- hafnium oxide (HfO2) (#29), polar orthorhombic structure, axes b < c < a, in shear on (001) along [100], other stresses relaxed: r2SCAN distance between the Hf-O neighbours that the load stretches most (at 7.4% shear strain) 2.426 Å